Simulation summary

Formula; System; Method; Remark; C_Q (e²qQ/h) of ⁷¹Ga [MHz]
amorphous form of Ga₂O₃; "Ga atom (bonded to 5 O; 3.77 Å from the defect) at an O vacancy holding one H (charge -1; as H on metal; the missing O was bonded to 3 Ga; nearest metals Ga at 1.4 Å, Ga at 1.5 Å, Ga at 2.6 Å, Ga at 2.8 Å and Ga at 3.4 Å)"; HSE06 on r2SCAN geometries; "such values missed their lab check; a learned potential made the glass; the structure isn't a minimum in HSE06; metals trap two of the electrons"; 20.0